Simulation summary

crystal, space group, case, method, remark, result
O-deficient orthorhombic Pca2_1 Hf0.5Zr0.5O2 with uncompensated vacancies on 1.56% of the O sites, -, "clamped to the polar phase's (001) plane at 0% biaxial strain, in its own lowest orientation, one quasi-random Hf16Zr16O63 cell", HSE06 on r2SCAN+rVV10 geometries, not checked against measurements, highest filled level relative to the polar Pca21 film's (aligned at the anions) 0.00 eV; lowest empty level relative to the polar Pca21 film's (aligned at the anions) 0.00 eV
non-crystalline Ga-Zn oxide of metal composition Ga:Zn = 1:5, -, "Zn atom (neighbours O at 1.94, 1.98 and 2.05 Å; H at 1.66 Å; nearest metal Zn at 2.84 Å; 1.66 Å from the defect) at an O vacancy holding two H (charge 0; as two H on metals; the missing O was bonded to 2 Ga and 1 Zn; nearest metals Ga at 1.8 Å, Zn at 2.0 Å, Ga at 2.8 Å, Zn at 3.2 Å and Zn at 3.3 Å)", LAK on r2SCAN geometries, such values missed their lab check; a learned potential made the glass; includes a lasting rearrangement of the glass, quadrupole coupling C_Q of ⁶⁷Zn 15.3 MHz; field-gradient asymmetry η 0.26
adsorbate-free Ru(0001), -, "C atom (bonded to 3 H and C; one of 4 alike) of intact adsorbed Hf(OEt)4, coverage 0.63 per nm²", r2SCAN ΔSCF on r2SCAN+rVV10 geometries, not checked against measurements, "core-level C 1s binding-energy shift (relative to C bonded to 3 H and C in gaseous Hf(OEt)4, after adding the adsorbate-free surface's work function) -0.95 eV; initial-state part of the C 1s shift (relative to C bonded to 3 H and C in gaseous Hf(OEt)4, after adding the adsorbate-free surface's work function) 1.24 eV; final-state (screening) part of the C 1s shift (relative to C bonded to 3 H and C in gaseous Hf(OEt)4, after adding the adsorbate-free surface's work function) -2.19 eV"
MoO adsorbate on Si-terminated Mo3Si(110) bearing 11.8 O atoms nm⁻², -, 1.35 nm² cell, optB88-vdW//rev-vdW-DF2, "the same calculation in rev-vdW-DF2 missed its lab check on clean surfaces; the surface itself rearranges; the layer rearranges into a higher form than its reference, and a lower one may exist; the layer has a lower arrangement that the search missed; the clean surface was searched harder than the layer", change in adsorption energy from the clean surface (positive if weaker) 0.46 eV
Zn2SnO4, P4122, "K on Zn's site, on the 4c site with 4 O neighbours at a mean 1.99 Å, with the pure elements as reservoirs", HSE06, a lower state may be missing; not checked against measurements, formation energy with Fermi level in mid gap 2.56 eV; most stable charge with Fermi level in mid gap -1 e; formation energy with Fermi level at valence band top (charge +1) 2.98 eV; formation energy with Fermi level at valence band top (charge 0) 3.54 eV; formation energy with Fermi level at valence band top (charge -1) 4.21 eV
non-crystalline HfO2 with 6.7 F atoms per square nanometre, -, "ligand transfer F* + B(CH3)3 → CH3* + BF(CH3)2, which hands CH3 to a top Hf atom (originally bonded to 5 F and 1 O), 1.19 nm² cell", RPBE//r2SCAN+rVV10, "r2SCAN+rVV10 missed its lab check on barriers; a lower path may exist; one patch of a glass that a learned potential made; the surface is metastable, as it has a lower form", "activation barrier (from the adsorbed state) 0.54 eV; transition-state energy (relative to the separated reactants) 1.14 eV; reverse barrier (from the adsorbed products) 0.23 eV; overall barrier (largest rise from any state to a later one, desorption included) 1.14 eV"
O3 adsorbed on 4H-SiC(000-1) with monolayer H termination of the top C atoms, -, "coverage 1.02 per nm², intact", r2SCAN+rVV10, "the gap nearly closes, so it's sensitive to the cell and method", shortest nonbonded distance from adsorbate O to surface H 2.36 Å; largest change in O-O bond length on adsorption 0.036 Å
hexagonal GaN, -, "S at the N position adjacent to a missing N atom, charge +1, C1 symmetry, local vibrational mode: the highest of 3, in a phonon gap", PBEsol at r2SCAN's lattice, "its lab check passed, but had no case like this", harmonic wavenumber 387 cm-1
dissociation of adsorbed ScI2 to adsorbed ScI and I on Sc/Si-terminated ScSi(010) (unit cell with c < a < b), -, -, r2SCAN+rVV10//rev-vdW-DF2, the same calculation in rev-vdW-DF2 missed its lab check, activation barrier from the adsorbed reactant 1.00 eV
"polar orthorhombic (Pca21) Hf0.5Zr0.5O2 with Ga on 3.12% of the cation sites, Sc on 3.12% of the cation sites and compensating vacancies on 1.56% of the O sites", -, "stress-free, one quasi-random Hf15Zr15GaScO63 cell, single domain, axis 1 the long one and 3 along the polarization as counted from fluorite", PBEsol, not checked against measurements, "piezoelectric constant d33 -1.8 pm/V; piezoelectric constant d31 -2.4 pm/V; piezoelectric constant d32 -2.3 pm/V; piezoelectric constant d15 -2.8 pm/V; piezoelectric constant d24 10.3 pm/V; piezoelectric constant d33,f of a clamped film (along c) -3.26 pm/V"
the reaction Si3H8* → SiH3SiHSiH3* + H* on Si-terminated tetragonal WSi2(112) precovered with 9.6 Si per nm², -, 1.24 nm² cell, rev-vdW-DF2, this method missed its lab check on clean surfaces' barriers, activation barrier from the adsorbed reactant 0.29 eV; energy of the transition state relative to the gas-phase reactant -0.50 eV
"La-Nb co-doped Pbcn HfO2 (6.25 cat.% La, 6.25 cat.% Nb)", -, "clamped to the polar phase's (001) plane at 0% biaxial strain, in its own lowest orientation, one quasi-random Hf28La2Nb2O64 cell", r2SCAN+rVV10, not checked against measurements, shortest edge of the pseudocubic cell 5.058 Å; middle edge of the pseudocubic cell 5.257 Å; longest edge of the pseudocubic cell 5.599 Å
NV, No. 187, "Os dissolved, rich limits set by the pure elements or spontaneous vacancies, ignoring other compounds", optB86b-vdW on r2SCAN geometries, not checked against measurements, "equilibrium activation energy of diffusion as an interstitial, from its most stable site (V-rich) 10.50 eV; equilibrium activation energy of diffusion as an interstitial, from its most stable site (N-rich) 13.24 eV"
an N vacancy near the interface of SiO2 on Si3N4 (model 2), -, "6.3 Å into the amorphous Si3N4 from interface 2, at a site bonded to 3 Si", r2SCAN, one site in one model; the defect moves or rebonds away from this site; not converged with the cell's size; the same calculation in HSE06 missed its lab check, effective correlation energy U (charge -1) 1.31 eV; effective correlation energy U (charge -2) 0.07 eV
anatase TiO2 with 1 La for Ti and 1 V for Ti in 16 formula units, -, "lowest arrangement found, stress-free, space group P1, the ideal anatase cell's axes a ≤ b", PBEsol, the same calculation in PBEsol on the r2SCAN+rVV10 structure missed its lab check, optical permittivity along a 6.58; optical permittivity along b 6.37; optical permittivity along c 6.09
non-crystalline In-Zn oxide of metal composition In:Zn = 2:1, -, "In atom (with a share of the trapped electrons; neighbours O at 2.17, 2.22, 2.22, 2.25 and 2.64 Å; nearest metal In at 2.83 Å; 5.46 Å from the defect) at interstitial H (charge -1; as a hydroxyl; nearest metals Zn at 2.4 Å, In at 2.6 Å, In at 2.7 Å, Zn at 2.8 Å and In at 2.9 Å)", HSE06 ΔSCF on r2SCAN geometries, "not checked against measurements; a learned potential made the glass; it may ionize in a larger cell; metals trap two of the electrons, and in HSE06 such forms are almost never as stable as charge +1; includes a lasting rearrangement of the glass; without the cell's charged background, about 0.2 eV higher per unit of positive charge", core-level In 3d binding-energy shift (relative to its element's mean in the defect-free film) -0.54 eV
the gas-phase ligand exchange Ti(CH3)2Cp2 + Si2H6 → TiH(CH3)Cp2 + CH3SiH2SiH3, -, -, PW6B95-D3(BJ)//ωB97X-D3(BJ), not checked against measurements, reaction enthalpy at 298 K -26.6 kJ/mol
elementary step CH3NNH* + * → CH3NN* + H* on Pt(111), -, -, rev-vdW-DF2, -, N-H distance in the transition state (breaking bond) 1.34 Å; magnitude of the transition state's imaginary frequency (rigid slab) 980 cm-1; net Bader charge on the adsorbate in the transition state -0.10 e; zero-point correction to the forward barrier -0.18 eV
unsupported 8-cation-layer Hf0.5Zr0.5O2 (100) slab cleaved from the centrosymmetric orthorhombic Pbcn phase, -, "indexed on a 4.9 × 5.7 × 5.2 Å cell, Hf and Zr in alternate planes, bare", r2SCAN on r2SCAN+rVV10 geometries, not checked against measurements; it may have no barrier to the lower form; only metastable, surface energy (mean of both faces) 2.03 J/m²; energy relative to the bulk monoclinic (P21/c) phase 577.9 meV per cation; magnitude of the difference between its faces' vacuum levels 0.00 eV
polar orthorhombic (Pca21) Hf0.5Zr0.5O2 with Si on 3.12% of the cation sites and Ce on 3.12% of the cation sites, -, "stress-free, one quasi-random Hf15Zr15SiCeO64 cell", r2SCAN+rVV10, not checked against measurements, lattice constant a 5.251 Å; lattice constant b 5.036 Å; lattice constant c 5.074 Å
gas-phase reaction CH2CCHNCH2 → CH2NCHCCH + H, -, -, CCSD(T)//PBE0-D3(BJ), not checked against measurements, reaction enthalpy at 298 K 352.7 kJ/mol
gas-phase abstraction Nb((CH3)3CN)(N(CH3)2)3 + OH → Nb(CH3C(CH2)(CH3)N)(N(CH3)2)3 + H2O, -, -, ωB97M-V//ωB97X-D3(BJ), -, Eckart tunneling factor at the highest transition state (100 °C) 1; Eckart tunneling factor at the highest transition state (200 °C) 1; Eckart tunneling factor at the highest transition state (300 °C) 1; Eckart tunneling factor at the highest transition state (400 °C) 1
Mo(N(CH3)2)4* → Mo(CH3NCH2)(N(CH3)2)3* + H* over Mo(110) at 9.1 preadsorbed NH per nm², -, 1.75 nm² cell, r2SCAN+rVV10//rev-vdW-DF2, "the same calculation in rev-vdW-DF2 missed its lab check on clean surfaces' barriers; the layer has a lower arrangement that the search missed; the layer rearranges into a higher form than its reference, and a lower one may exist", "energy of the transition state relative to the gas-phase reactant -1.22 eV; energy of the transition state less that on the clean surface, both relative to the gas 2.75 eV"
Ti2N, P42/mnm, "Br migration by the interstitial mechanism, at the highest saddle for diffusion in three dimensions, Br next to 6 Ti and 3 N, host N displaced off the lattice sites", r2SCAN, "rough, from a coarse k-mesh", relaxation volume 22.6 Å³